DFT results

Compound, Symmetry, Method, Remark, Highest optical phonon frequency at Γ [cm^-1]
Ga4As3P, Pmm2, GFN1-xTB (tight binding), without LO-TO splitting, 306